Simulation summary

[r2SCAN+SOC] TaIr7 (Fm-3m), neutral C interstitial, 32-atom cell, Ta-rich (remark: doubtful: it includes the strain energy of another functional's geometry): formation enthalpy = 2.2 eV
[PET-OMAD-S (machine-learned potential)] Sr3MgAl8 (R3m, no. 160), neutral Mg vacancy defect, relative to the pure elements, supercell of 48 atoms: formation enthalpy = 1.0 eV
[PBEsol] V3WAl2C2 (P3m1, no. 156), neutral W vacancy defect, relative to the pure elements, supercell of 32 atoms: formation enthalpy = 2.2 eV
[LDA] MgScNiCu (F-43m), neutral Mg-on-Cu antisite, 32-atom cell, from the pure elements (remark: doubtful: it includes the strain energy of another functional's geometry): formation enthalpy = 0.4 eV
[PET-MAD-S 1.6 (machine-learned potential)] Zr5SnSb2 (C2/c, no. 15), neutral H in an interstitial position, relative to the pure elements, supercell of 32 atoms: formation enthalpy = -0.2 eV
[PBEsol] LaY4Al5 (P4/mmm), neutral Y vacancy (site 1 of 2), 40-atom cell, from the pure elements: formation enthalpy = 1.7 eV
[LDA] Sn2Pt3S3Se7 (P3m1, no. 156), neutral Se vacancy defect (site 4 of 7), relative to the pure elements, supercell of 45 atoms (remark: doubtful: it includes the strain energy of another functional's geometry): formation enthalpy = 2.3 eV
[optB88-vdW] MgZnAl (P31m, no. 157), neutral Zn vacancy defect (next to 6 Al and 3 Mg), relative to the pure elements, supercell of 27 atoms (remark: doubtful: it includes the strain energy of another functional's geometry): formation enthalpy = 1.0 eV
[MACE-MPA-0+D3(BJ) (machine-learned potential)] CuAlSe2 (copper aluminum diselenide) (P42/m, no. 84), neutral Al-on-Se antisite, relative to the pure elements, supercell of 32 atoms: formation enthalpy = 2.2 eV
[SevenNet-0 (machine-learned potential)] Sr3Mg4Y (P4/mmm, no. 123), neutral Sr-on-Y antisite, relative to the pure elements, supercell of 32 atoms: formation enthalpy = 0.1 eV
[r2SCAN] Ti2MoBi (P4/mmm, no. 123), neutral Ti-on-Mo antisite, relative to the pure elements, supercell of 32 atoms: formation enthalpy = -0.2 eV
[BEEF-vdW] TiNbVSn (F-43m, no. 216), neutral Nb-on-Ti antisite, relative to the pure elements, supercell of 32 atoms (remark: doubtful: it includes the strain energy of another functional's geometry): formation enthalpy = 0.7 eV
[r2SCAN+rVV10] Co2GaGe (Fm-3m), neutral Ge-on-Co antisite, 32-atom cell, from the pure elements (remark: doubtful): formation enthalpy = 3.3 eV
[r2SCAN] Ca3Pt2Ge3 (P21/m), neutral Ge vacancy (9-fold site), 32-atom cell, from the pure elements: formation enthalpy = 1.9 eV
[LDA] Mg2Ga2S5 (P-3m1, no. 164), neutral Ga vacancy defect, relative to the pure elements, supercell of 36 atoms (remark: doubtful: it includes the strain energy of another functional's geometry): formation enthalpy = 5.3 eV
[PBEsol] ScGa3Al3N7 (Cm, no. 8), neutral Al vacancy defect (site 3 of 3), relative to the pure elements, supercell of 42 atoms (remark: doubtful): formation enthalpy = 9.4 eV